SrSnTeO$_{6}$ [P312] by r²SCAN → hole effective mass in the ab plane 8.4 m₀, m$_{h}$* (∥ c) 4.6 m₀
La$_{4}$AgIn [P4/mmm] by r²SCAN → average Bader volume of La 31.5 Å3, average Bader volume of Ag 33.2 Å3, average Bader volume of In 37.2 Å3
Sr$_{2}$Pd$_{2}$Si [Fdd2] by r²SCAN → reflectance (λ = 450 nm) 43 %, reflectance (λ = 550 nm) 52 %, reflectance (λ = 633 nm) 56 %, reflectance (λ = 650 nm) 57 %
LaBS3O12 [C2/c] by r²SCAN → main component V$_{zz}$ of the EFG tensor at La 12.0 ×10²¹ V/m², (V$_{xx}$ − V$_{yy}$)/V$_{zz}$ at the La site 0.73, La quadrupolar coupling constant C$_{Q}$ (absolute value) 59.8 MHz, highest ν$_{NQR}$(La) 12.1 MHz, main component V$_{zz}$ of the EFG tensor at B 0.48 ×10²¹ V/m², (V$_{xx}$ − V$_{yy}$)/V$_{zz}$ at the B site 0.62
SrYF$_{5}$ [C2/c] by r²SCAN → stiffness matrix element C$_{46}$ 14.6 GPa
Y4PTe2S [P2/m] by r2SCAN+rVV10 → Fermi-level DOS projected onto Y 4d orbitals (per eV per Y atom) 0.60, Fermi-level DOS projected onto P 3p orbitals (per eV per P atom) 0.060, Fermi-level DOS projected onto Te 5s orbitals (per eV per Te atom) 0.005, Fermi-level DOS projected onto Te 5p orbitals (per eV per Te atom) 0.083, Fermi-level DOS projected onto S 3p orbitals (per eV per S atom) 0.045
Ta$_{3}$NiRu$_{2}$ [Cmmm] by r²SCAN → average Bader volume of Ta 13.9 Å3, average Bader volume of Ni 13.7 Å3, average Bader volume of Ru 18.0 Å3
Pd$_{6}$PtAg [Fm$\bar{3}$m] by r²SCAN → modulus of rigidity 57.7 GPa, E-modulus 156 GPa, Poisson's ratio 0.36, ρ 12.8 g cm⁻³, bulk modulus (K) 180 GPa, universal elastic anisotropy index 0.94
Fe$_{2}$Ni$_{6}$Ga [C2/m] by r²SCAN → stiffness matrix element C$_{46}$ -5.8 GPa
MgC$_{2}$O$_{4}$·2H$_{2}$O [Fddd] by r2SCAN+rVV10 → m$_{h}$* (∥ c) 4.8 m₀, hole mass along the a-axis 4.9 m₀, m$_{h}$* along b 26 m₀
BaZn$_{3}$Al$_{3}$ [P2$_{1}$/m] by r²SCAN → ω$_{p}$ 3.67 eV, Fermi-surface rms average of v$_{F}$ 5.81 ×10⁵ m/s, ρλ 24.2 ×10⁻¹⁶ Ω m², smallest principal plasma frequency 2.92 eV, maximum plasma frequency 4.24 eV, resistivity–mean free path product along the best axis 18.2 ×10⁻¹⁶ Ω m²
Mn$_{2}$TiSnO$_{6}$ [R3] by r2SCAN+U → hole effective mass in the ab plane 4.0 m₀, m$_{h}$* (∥ c) 4.1 m₀
C15H18NOP [P21] by r2SCAN+SOC → magnitude of the valence-band spin splitting 0.00 meV, conduction-band spin splitting 0.00 meV
Eu$_{2}$Nb$_{2}$O$_{7}$ [C2/m] by r²SCAN → calculated direct band gap 0.20 eV
Ba2MgZn2 [C2/c] by r²SCAN → stiffness matrix element C$_{46}$ -2.0 GPa
Er3NiGaS7 [P63] by HSE06 (remark: 4f levels left out) → calculated direct band gap 2.96 eV
RbYSe$_{2}$ [P6$_{3}$/mmc] by r2SCAN+rVV10 → main component V$_{zz}$ of the EFG tensor at Se -0.33 ×10²¹ V/m², (V$_{xx}$ − V$_{yy}$)/V$_{zz}$ at the Se site 0.00
SrPtIn3 [I4mm] by r²SCAN → spectral width of the indefinite-permittivity range 0.00 eV, average imaginary part of the interband relative permittivity (800–2500 nm) 29
C8H7CoNO5 [P-1] by r2SCAN+rVV10 → VB1–VB2 splitting in the spin channel of the VBM 0.06 eV
Er(IO$_{3}$)$_{3}$ [P2$_{1}$/c] by r2SCAN shifted to the HSE06 gap (remark: 4f levels left out) → optical absorption edge at 1 μm⁻¹ (direct transitions only) 5.20 eV, calculated energy difference ΔE (absorption onset minus band gap) 0.06 eV, optical absorption edge at 10 μm⁻¹ (direct transitions only) 5.31 eV, direct contribution to the absorption coefficient at 589 nm 0.00 per μm, ideal solar cell efficiency η (thickness L = 0.5 μm, direct absorption) 0.0 %
K$_{2}$RuONCl$_{5}$ [Pnma] by r²SCAN → average K Bader charge 0.88 e, average Ru Bader charge 1.38 e, average O Bader charge -0.35 e, average N Bader charge 0.22 e, average Cl Bader charge -0.60 e
Cu3GeSe2S2 [C2] by r²SCAN → interband contribution to ε$_{2}$ at 3 eV 4.1, interband contribution to ε$_{2}$ at 5 eV 6.7
η-Cu$_{2}$In by r²SCAN → average Bader volume of Cu 13.7 Å3, average Bader volume of In 17.2 Å3
Sc$_{2}$CS [R$\bar{3}$m] by r²SCAN → worst-axis resistivity scaling figure of merit ρ$_{0}$ × λ 377 ×10⁻¹⁶ Ω m²